Simulation summary

Crystal  Space group  Method  Longitudinal speed of sound in a polycrystal [km/s]  Transverse speed of sound in a polycrystal [km/s]  Elastic Debye temperature [K]
orthorhombic hafnium tantalum palladium antimonide (Hf$_{3}$TaPd$_{2}$Sb$_{6}$)  Fmm2, no. 42  DFT-PBEsol  4.033  1.968  238.3
monoclinic La$_{2}$PdSn$_{3}$ intermetallic  Cm, no. 8  DFT-PBEsol  3.786  1.958  221.1
monoclinic AlB$_{3}$Sb$_{3}$As  Cm, no. 8  PET-OMat-S (machine-learned potential)  5.474  3.260  397.4
MgCd4ZnO6  Pm  DFT-PBEsol  4.780  1.891  244.1
trigonal Hf$_{6}$CNO  P312, no. 149  DFT-PBEsol  4.861  2.748  367.3
triclinic Sn$_{3}$GeS$_{8}$  P1, no. 1  DFT-PBEsol  2.779  1.643  182.4
orthorhombic magnesium cadmium arsenide (Mg$_{3}$CdAs$_{8}$)  C222, no. 21  DFT-PBEsol  3.774  1.927  223.0
triclinic HgZn$_{4}$TeS$_{4}$  P1, no. 1  DFT-r2SCAN  4.428  2.308  273.3
orthorhombic NbTiFe intermetallic  Imma, no. 74  DFT-PBEsol  6.120  3.059  419.3
cubic TiTaMo$_{2}$ intermetallic  F-43m, no. 216  EAM (force field)  5.516  2.833  370.4
SrAlZn2Ga  Imm2  DFT-PBEsol  4.676  2.760  336.8
MnCoNiIn  F-43m  PET-OMat-S (machine-learned potential)  5.047  2.607  363.8
Mg2Sb3As  C2  DFT-PBEsol  3.257  1.688  184.7
monoclinic Ga$_{4}$Al$_{2}$N$_{4}$SbP  Cm, no. 8  DFT-PBEsol  6.130  3.325  453.1
cubic hafnium indium nitride (Hf$_{3}$InN)  Pm-3m, no. 221  PET-OMat-S (machine-learned potential)  3.758  1.429  184.8
tetragonal lithium silver gallium selenide (LiAgGa$_{2}$Se$_{4}$)  I-4, no. 82  DFT-HSE06  3.847  2.014  231.7
Ti8Ni2AgPd  I4/mmm  DFT-PBEsol  5.870  2.996  404.1
cubic RuAu$_{3}$ intermetallic  Pm-3m, no. 221  PET-OMat-S (machine-learned potential)  3.207  1.182  155.4
orthorhombic Ta$_{2}$MoAsP$_{2}$  Amm2, no. 38  DFT-PBEsol  5.986  3.465  458.8
cubic magnesium zinc silicide (Mg$_{7}$ZnSi$_{4}$)  P-43m, no. 215  DFT-HSE06  7.234  4.487  536.7
monoclinic TiWGeSi$_{3}$  C2, no. 5  DFT-PBEsol  6.641  3.979  544.5
cubic NbNiSn intermetallic  F-43m, no. 216  MACE-MPA-0 (machine-learned potential)  5.702  3.057  388.5
monoclinic Li$_{2}$AgPSe$_{3}$S  Cm, no. 8  DFT-PBEsol  3.509  1.640  197.4
monoclinic Mg$_{2}$CdC$_{3}$N$_{6}$  C2/m, no. 12  DFT-r2SCAN  6.571  3.006  445.6
monoclinic aluminum gallium nitride (AlGaN$_{2}$)  Cm, no. 8  PET-OMAD-S (machine-learned potential)  8.356  4.733  706.2
Ba4SnGeSeS7  P1  DFT-PBEsol  3.292  1.785  195.0
tetragonal CoRh$_{2}$Pd intermetallic  I-4m2, no. 119  DFT-PBEsol  5.812  3.147  443.2
orthorhombic YNi$_{3}$Ga$_{2}$ intermetallic  Cmmm, no. 65  DFT-PBEsol  5.415  2.869  392.9
monoclinic Ti$_{3}$CuAl$_{2}$ intermetallic  Pm, no. 6  DFT-PBEsol  6.274  3.261  437.6
Sc4AsSbPBi  P2/m  DFT-PBEsol  4.920  2.777  327.2
monoclinic Sr$_{2}$Si$_{2}$As$_{3}$P  C2, no. 5  HISS  4.545  2.335  267.4
orthorhombic GaAl$_{2}$BAs$_{4}$  Pmm2, no. 25  DFT-PBEsol  5.736  3.327  403.3